compound & space group & method & bulk modulus [GPa] & experimental value \\
\hline
CdPbS2 & C2/m & r2SCAN meta-GGA & 65 & - \\
ZrSiO4 & Pmn21 & GGA-PBEsol & 69 & ZrSiO4 (phase not stated): bulk modulus = 228 GPa \\
scandium aluminum oxide (Sc6Al2O) & Fm-3m & SevenNet-0 (machine-learned potential) & 100 & - \\
barium copper oxide (BaCuO4) & P-1 & GGA-PBEsol & 54 & - \\
intermetallic TiZn6 & R-3m & GGA-PBEsol & 96 & - \\
cobalt lead silicide (Co11Pb3Si2) & P4/mmm & SevenNet-0 (machine-learned potential) & 143 & - \\
intermetallic Mn2CoNi12 & C2/m & MEAM (force field) & 182 & - \\
Mg2GeSe4 & I-42m & PET-OMat-S (machine-learned potential) & 26 & - \\
KMgSbBr5Cl & P1 & HSE06 hybrid DFT & 13 & - \\
Sc8Si4TeSe3 & R-3m & GGA-PBEsol & 80 & - \\
CuAgTlAlS4 & I-4 & MACE-MPA-0+D3(BJ) (machine-learned potential) & 67 & - \\
strontium lead fluoride (Sr2PbF6) & Immm & PET-MAD-S 1.6 (machine-learned potential) & 74 & - \\
intermetallic Nb2RuAl3 & P6_3/mmc & GGA-PBEsol & 178 & - \\
intermetallic MnFe2Ni3 & P4/mmm & PET-OMat-S (machine-learned potential) & 154 & - \\
tantalum niobium carbide (Ta3Nb4C7) & R-3m & GGA-PBEsol & 330 & - \\
AgHg2BSe4 & I-4 & r2SCAN meta-GGA & 61 & - \\
platinum zinc lead antimonide (Pt6Zn2Pb3Sb) & Pm & GGA-PBEsol & 120 & - \\
Cu2GeTe3 & Cm & PET-MAD-S 1.6 (machine-learned potential) & 53 & - \\
Ba2ScTiO6 & Fm-3m & GGA-PBEsol & 151 & - \\
Zr4S7Se & Cm & rVV10 & 38 & - \\
titanium vanadium nitride (Ti5V3N2) & I4/mmm & HSE06 hybrid DFT & 205 & - \\
zinc lead selenide (ZnPb3Se4) & Pm-3m & GGA-PBEsol & 56 & - \\
tin silicide (Sn3Si5) & P3m1 & PET-MAD-S 1.6 (machine-learned potential) & 63 & - \\
Bi3SeS3 & P2_1/m & r2SCAN meta-GGA & 39 & - \\